DFT results

single Sc adatom on L12-Al₃Sc(111) with mixed Al/Sc termination, bulk-terminated surface by RPBE (remark: the same calculation in r2SCAN missed its lab check on pure metals' adatoms) → saddle-point energy for migration relative to the initial site 0.48 eV, ΔEf + ΔEm for diffusive transport, stoichiometric crystal at 300 °C 1.98 eV
rock-salt TiC, vacancy-assisted diffusion of substitutional B on C sites, path: the lowest for long-range travel by GGA-PBEsol (remark: not checked against measurements) → activation barrier for hopping 2.28 eV
periclase (MgO), vacancy-assisted diffusion of substitutional In on Mg sites, path: the lowest for long-range travel, charge -1 by r²SCAN (remark: not checked against measurements) → activation barrier for hopping 2.33 eV
Ti₂AlN [P6₃/mmc, no. 194], Ru diffusion by exchange with a vacancy, Al-site substitutional–vacancy pair, vacancy also on the Al site by HSE06 on r2SCAN geometries (remark: not checked against measurements; a hybrid on so coarse a k-mesh is unreliable in a metal; activation energies built on it missed their lab check) → barrier to migration parallel to the (001) plane 0.99 eV, E_saddle,max (solute hops) − E_min (solute–vacancy pair) 0.99 eV
HfO₂ [Pca2₁, no. 29], migration of the W interstitial, path: the lowest for long-range travel along one line, charge +2 by r²SCAN (remark: not checked against measurements) → activation barrier for hopping 2.83 eV, migration volume ΔVm = ∂Em/∂P -2.5 Å3, strain derivative of the migration barrier for biaxial strain in the (001) plane (tensile positive) 187 meV/%, strain coefficient of the migration energy under uniaxial tension along [100] 10 meV/%
Al₅W [P6₃22, no. 182], W_Al-V_Al pair by GGA-PBEsol (remark: the same calculation in r2SCAN missed its lab check on diffusion in compounds; a lower path may exist) → basal-plane migration energy 1.88 eV, activation energy for diffusion in the basal plane (formation + migration), stoichiometric crystal at 300 °C 4.61 eV, basal-plane migration barrier relative to the lowest metastable state on the path 1.36 eV, migration energy Em (∥ c) 2.22 eV, activation enthalpy for diffusion parallel to c, ΔHf + ΔHm, at stoichiometry and 300 °C 4.96 eV, migration barrier along the c axis relative to the lowest metastable state on the path 1.75 eV
ZrN [Fm-3m], Cu migration by the interstitial mechanism by optB86b-vdW on r2SCAN geometries (remark: not checked against measurements) → migration energy for three-dimensional diffusion 0.81 eV, formation energy of the highest transition state for Cu migration, referenced to bulk Cu 8.02 eV, E_int − E_min, with E_int for the true interstitial and E_min for the lowest-energy form, on a host site 0.00 eV, migration barrier for purely interstitial diffusion, without occupying a host lattice site 0.81 eV
NbN [P-6m2, no. 187], migration of the Cu interstitial by optB86b-vdW on r2SCAN geometries (remark: not checked against measurements) → barrier to migration parallel to the (001) plane 3.90 eV, upper bound on the migration barrier for three-dimensional diffusion 4.37 eV, formation energy of the highest transition state for Cu migration, referenced to bulk Cu 10.82 eV
diffusion of the Sc vacancy along the coincidence interface of Al3Sc(111) with two sheets of graphene, cell matching 3:16, misorientation 30°, strain on graphene 1.8%/1.8% by RPBE+D4 (remark: the same calculation in r2SCAN missed its lab check; an idealized interface) → [10-1] migration barrier 1.53 eV, [-12-1] migration barrier 1.53 eV, excess migration barrier over bulk for the easiest direction -2.05 eV, migration barrier in the easiest direction minus the bulk's, plus the segregation energy -2.05 eV
MoSi₂ [I4/mmm, no. 139], Sn diffusion by exchange with a vacancy, Si-site substitutional–vacancy pair, vacancy also on the Si site by RPBE on r2SCAN geometries (remark: not checked against measurements; activation energies built on it missed their lab check) → barrier to migration parallel to the (001) plane 0.79 eV, upper bound on the migration barrier for three-dimensional diffusion 1.63 eV, E_saddle,max (solute hops) − E_min (solute–vacancy pair) 0.45 eV
rutile SnO2 [P42/mnm], W migration by the vacancy mechanism, path: the lowest for long-range travel along one line, on Sn's site, paired with a vacancy of Sn, charge -2 by GGA-PBEsol (remark: not checked against measurements) → activation barrier for hopping 3.65 eV, migration volume ΔVm = ∂Em/∂P 0.9 Å3, strain derivative of the migration barrier for biaxial strain in the (001) plane (tensile positive) -49 meV/%, lower limit over orientations of the slope of hopping barrier versus tensile strain, uniaxial loading along [100] -111 meV/%, maximum strain derivative of the migration barrier over orientations, uniaxial stress along [100] (tensile strain positive) 92 meV/%
Ta₂C [P-3m1, no. 164], W diffusion by exchange with a vacancy, Ta-site substitutional–vacancy pair, vacancy also on the Ta site by PBEsol on r2SCAN geometries (remark: not checked against measurements; activation energies built on it missed their lab check) → barrier to migration parallel to the (001) plane 3.94 eV, upper bound on the migration barrier for three-dimensional diffusion 4.08 eV, E_saddle,max (solute hops) − E_min (solute–vacancy pair) 3.94 eV
Ge-I, migration of the Ar interstitial, path: the lowest for long-range travel, charge 0 by GGA-PBEsol → activation barrier for hopping 1.19 eV
diffusion of the Ge interstitial or interstitialcy along the Σ7 (321)[-111] symmetric tilt grain boundary in diamond-cubic Si, q = 0 by HSE (remark: not checked against measurements) → [-111] migration barrier 2.05 eV, [1-45] migration barrier 2.05 eV, excess migration barrier over bulk for the easiest direction 1.36 eV, migration barrier in the easiest direction minus the bulk's, plus the segregation energy -1.33 eV
the Ir vacancy on fcc Ir(100), ideal cut by r²SCAN (remark: this method missed its lab check on pure metals' adatoms) → saddle-point energy for migration relative to the initial site 1.55 eV, activation energy of diffusion, formation plus migration 2.22 eV
Ti5Si3 [P63/mcm], Ni migration by the interstitial mechanism by r²SCAN (remark: not checked against measurements) → migration barrier Em (∥ [001]) 0.37 eV, migration energy for three-dimensional diffusion 2.43 eV, formation energy of the highest transition state for Ni migration, referenced to bulk Ni 0.82 eV
HfN [Fm-3m, no. 225], W diffusion by exchange with a vacancy, Hf-site substitutional–vacancy pair, vacancy also on the Hf site by PBEsol on r2SCAN geometries (remark: not checked against measurements; activation energies built on it missed their lab check) → migration energy for three-dimensional diffusion 4.49 eV, E_saddle,max (solute hops) − E_min (solute–vacancy pair) 4.49 eV
vacancy left by removing one Ru atom from the hcp Ru(11-20) surface, bulk-terminated surface by GGA-PBEsol (remark: the same calculation in r2SCAN missed its lab check on pure metals' adatoms; uses lower magnetic states in which it wasn't relaxed; this ideal face wouldn't be stable in equilibrium) → energy barrier to migration parallel to [001] 0.87 eV, overall activation energy of [001]-direction diffusion (formation and migration combined) 1.13 eV, migration barrier perpendicular to [001] 1.57 eV, activation energy for diffusion perpendicular to [001] (sum of formation and migration energies) 1.83 eV
Zr [P6₃/mmc, no. 194], migration of the Ag interstitial by optB86b-vdW on r2SCAN geometries (remark: not checked against measurements; activation energies built on it missed their lab check) → migration barrier Em (∥ [001]) 0.22 eV, migration energy for three-dimensional diffusion 0.23 eV
Sc adatom on the Sc/Si-terminated (001) surface of CrB-type ScSi, bulk-terminated surface by r²SCAN (remark: this method missed its lab check on pure metals' adatoms; may include the magnetism of the slab's underside; uses lower magnetic states in which it wasn't relaxed) → energy barrier to migration parallel to [100] 1.32 eV, diffusion activation energy Q = E_f + Em along [100], stoichiometric crystal at 300 °C 2.83 eV, migration barrier perpendicular to [100] 1.71 eV, diffusion activation energy Q = E_f + Em across [100], stoichiometric crystal at 300 °C 3.22 eV
WN [Pm-3m], Au migration by the interstitial mechanism by RPBE on r2SCAN geometries (remark: not checked against measurements) → migration energy for three-dimensional diffusion 3.39 eV, formation energy of the highest transition state for Au migration, referenced to bulk Au 8.75 eV
TiSi₂ [Fddd, no. 70], Ti vacancy (V(Ti)) diffusion, self-diffusion, directions indexed in the cell with a the shortest and c the longest axis by r²SCAN (remark: not checked against measurements; an upper bound; activation energies built on it missed their lab check) → migration barrier Em (∥ [011]) 3.84 eV, upper bound on the migration barrier for three-dimensional diffusion 4.48 eV
wurtzite ZnO, migration of the N interstitial, path: the lowest for long-range travel, charge +1 by GGA-PBEsol (remark: not checked against measurements) → activation barrier for hopping 2.62 eV
Zr-site vacancy at the Zr-terminated surface of the CuAl₂-type Zr₂Si(110) slab, bulk-truncated surface, most stable termination by RPBE (remark: the same calculation in r2SCAN missed its lab check on pure metals' adatoms; uses lower magnetic states in which it wasn't relaxed; this ideal face wouldn't be stable in equilibrium) → energy barrier to migration parallel to [001] 2.13 eV, diffusion activation energy Q = E_f + Em along [001], stoichiometric crystal at 300 °C 2.75 eV, migration barrier perpendicular to [001] 2.78 eV, diffusion activation energy Q = E_f + Em across [001], stoichiometric crystal at 300 °C 3.41 eV